{"compound": "Y₃RuO₇", "space_group": "C222₁, orthorhombic", "system": "zirconium replacing yttrium (ZrY) (6-fold site), substitution level 1/12", "method": "PBEsol", "remark": "not the ground state", "ΔE_sub [eV]": -0.35}
{"compound": "Al2PAs", "space_group": "P-6m2", "system": "Ge substituting for As, 1 in 9", "method": "HSE06", "ΔE_sub [eV]": 1.42}